First-principles data

- an adlayer of NO on Hf/N-terminated HfN(100), 1.03 nm² cell: RPBE//rev-vdW-DF2 (remark: not checked against measurements; the surface itself rearranges; at best metastable in rev-vdW-DF2; a structure isn't fully relaxed; may be far too high, as forms that rebuild the surface were set aside) mean adsorption energy per adsorbate (negative if bound) (7.8 per nm²) -1.80 eV
- CO adsorbed on Co/Si-terminated CoSi(100), 1.17 nm² surface supercell: optB88-vdW//rev-vdW-DF2 (remark: not checked against measurements) mean adsorption energy per adsorbate (negative if bound) (11.9 per nm²) -1.03 eV
- Zn adatom layer on the (0001) face of cobalt, 0.85 nm² surface supercell: rev-vdW-DF2 (remark: not checked against measurements) mean adsorption energy per adsorbate (negative if bound) (1.2 per nm²) -1.40 eV, mean adsorption energy per adsorbate (negative if bound) (11.8 per nm²) -1.55 eV, mean adsorption energy per adsorbate (negative if bound) (14.1 per nm²) -1.57 eV, mean adsorption energy per adsorbate (negative if bound) (16.5 per nm²) -1.55 eV, mean adsorption energy per adsorbate (negative if bound) (18.8 per nm²) -1.56 eV
- CH₃-covered N-terminated ε-TaN(10-11) surface, 1.12 nm² surface supercell: rev-vdW-DF2 (remark: not checked against measurements) mean adsorption energy per adsorbate (negative if bound) (0.9 per nm²) -2.75 eV, mean adsorption energy per adsorbate (negative if bound) (3.6 per nm²) -2.78 eV, mean adsorption energy per adsorbate (negative if bound) (5.4 per nm²) -2.62 eV, mean adsorption energy per adsorbate (negative if bound) (7.1 per nm²) -2.52 eV, mean adsorption energy per adsorbate (negative if bound) (8.9 per nm²) -2.27 eV, mean adsorption energy per adsorbate (negative if bound) (10.7 per nm²) -2.07 eV
- cycloocta-1,5-diene adlayer on Cu(111), 1.41 nm² cell, cod: 1,5-cyclooctadiene: rev-vdW-DF2 (remark: not checked against measurements) mean adsorption energy per adsorbate (negative if bound) (0.7 per nm²) -0.73 eV
- adsorbate layer of CH₃ on Si-terminated RhSi(011) with the MnP structure (axes c > a > b), 1.58 nm² surface supercell: rev-vdW-DF2 (remark: not checked against measurements; the surface itself rearranges; at best metastable in rev-vdW-DF2; a forced packing, past saturation) mean adsorption energy per adsorbate (negative if bound) (12.6 per nm²) -1.42 eV
- NH₃(ads) on Ni(111), 0.85 nm² surface supercell: rev-vdW-DF2 (remark: not checked against measurements; at best metastable in rev-vdW-DF2) mean adsorption energy per adsorbate (negative if bound) (7.1 per nm²) -0.45 eV
- NO(ads) on Ir(111), 1.03 nm² surface supercell: r2SCAN+rVV10//rev-vdW-DF2 mean adsorption energy per adsorbate (negative if bound) (1.0 per nm²) -2.26 eV, mean adsorption energy per adsorbate (negative if bound) (3.9 per nm²) -2.19 eV, mean adsorption energy per adsorbate (negative if bound) (5.8 per nm²) -2.16 eV, mean adsorption energy per adsorbate (negative if bound) (7.8 per nm²) -2.14 eV, mean adsorption energy per adsorbate (negative if bound) (9.7 per nm²) -2.13 eV, mean adsorption energy per adsorbate (negative if bound) (11.6 per nm²) -2.10 eV
- NH₃ adsorbed on Si/Ti-terminated Ti₅Si₃(0001), 1.44 nm² surface supercell: r2SCAN+rVV10//rev-vdW-DF2 (remark: not checked against measurements; run without spin, with rev-vdW-DF2's change with spin added; the program warned about an electronic state) mean adsorption energy per adsorbate (negative if bound) (0.7 per nm²) -1.37 eV, mean adsorption energy per adsorbate (negative if bound) (2.8 per nm²) -1.20 eV, mean adsorption energy per adsorbate (negative if bound) (4.2 per nm²) -1.10 eV, mean adsorption energy per adsorbate (negative if bound) (5.6 per nm²) -0.99 eV
- cycloocta-1,5-diene adlayer on Rh(211), 1.78 nm² cell, cod: 1,5-cyclooctadiene: optB88-vdW//rev-vdW-DF2 (remark: not checked against measurements) mean adsorption energy per adsorbate (negative if bound) (0.6 per nm²) -2.67 eV, mean adsorption energy per adsorbate (negative if bound) (1.1 per nm²) -2.67 eV, mean adsorption energy per adsorbate (negative if bound) (1.7 per nm²) -2.48 eV, mean adsorption energy per adsorbate (negative if bound) (2.2 per nm²) -2.36 eV, mean adsorption energy per adsorbate (negative if bound) (2.8 per nm²) -2.06 eV
- an adlayer of tmeda on Si-terminated CoSi2(111), 1.49 nm² cell, tmeda: tetramethylethylenediamine: rev-vdW-DF2 (remark: not checked against measurements) mean adsorption energy per adsorbate (negative if bound) (0.7 per nm²) -1.73 eV, mean adsorption energy per adsorbate (negative if bound) (1.3 per nm²) -1.53 eV, mean adsorption energy per adsorbate (negative if bound) (2.7 per nm²) -1.26 eV
- C₆H₆(ads) on Ru(10-15), 1.69 nm² surface supercell: RPBE//rev-vdW-DF2 (remark: not checked against measurements) mean adsorption energy per adsorbate (negative if bound) (0.6 per nm²) -0.94 eV, mean adsorption energy per adsorbate (negative if bound) (1.2 per nm²) -0.91 eV, mean adsorption energy per adsorbate (negative if bound) (1.8 per nm²) -0.80 eV, mean adsorption energy per adsorbate (negative if bound) (2.4 per nm²) -0.67 eV
- an adlayer of CO on Al/Co-terminated CoAl(110), 0.91 nm² cell: optB88-vdW//rev-vdW-DF2 (remark: not checked against measurements; at best metastable in rev-vdW-DF2; a forced packing, past saturation) mean adsorption energy per adsorbate (negative if bound) (15.4 per nm²) -0.97 eV
- an adlayer of AlCl on Al-terminated Al3Ta(110), 1.4 nm² cell: rev-vdW-DF2 (remark: not checked against measurements; lies above a mixture of thinner and denser layers in rev-vdW-DF2) mean adsorption energy per adsorbate (negative if bound) (2.9 per nm²) -1.83 eV
- an adlayer of CH3 on Si-terminated ZrSi2(021) (axes c < a < b), 0.92 nm² cell: RPBE//rev-vdW-DF2 (remark: not checked against measurements) mean adsorption energy per adsorbate (negative if bound) (1.1 per nm²) -2.29 eV, mean adsorption energy per adsorbate (negative if bound) (2.2 per nm²) -2.23 eV, mean adsorption energy per adsorbate (negative if bound) (3.3 per nm²) -2.13 eV, mean adsorption energy per adsorbate (negative if bound) (5.5 per nm²) -1.99 eV, mean adsorption energy per adsorbate (negative if bound) (6.6 per nm²) -1.91 eV, mean adsorption energy per adsorbate (negative if bound) (7.6 per nm²) -1.73 eV
- an adlayer of C6H6 on Si-terminated C54-TiSi2(111), 1.36 nm² cell: RPBE//rev-vdW-DF2 (remark: not checked against measurements) mean adsorption energy per adsorbate (negative if bound) (0.7 per nm²) 0.22 eV, mean adsorption energy per adsorbate (negative if bound) (1.5 per nm²) 0.27 eV, mean adsorption energy per adsorbate (negative if bound) (2.2 per nm²) 0.27 eV, mean adsorption energy per adsorbate (negative if bound) (2.9 per nm²) 0.25 eV